Simulation summary

Formula & Space group & System & Method & Remark & Result \\
\hline
stannite CdCu2SiTe4 & I-42m & Mo_{Cu}, 1 out of 8 & DFT-r2SCAN & doubtful: the moment doesn't fit the electron count, so bands are partly filled on this k-mesh & net spin moment of the cell 0.747 μB; largest spin moment on one atom 0.413 μB \\
Co-Pt compound Co4Pt5 & I4/mmm & Au_{Pt} (next to 8 Co and 4 Pt), 1 out of 15 & DFT-r2SCAN & doubtful & net spin moment of the cell 29.25 μB \\